DFT results

Calculations on gaseous SbMe2Ph⁺ (doublet, cation of: dimethyl(phenyl)antimony) with ωB97X-D3(BJ) yield a Hirshfeld charge on the Sb atom of 0.63 e, a Hirshfeld charge on each methyl ligand of 0.09 e, a Hirshfeld charge on the phenyl ligand of 0.18 e, a Hirshfeld spin population on the Sb atom of 0.64, a Hirshfeld spin population on each methyl ligand of 0.1 and a Hirshfeld spin population on the phenyl ligand of 0.17.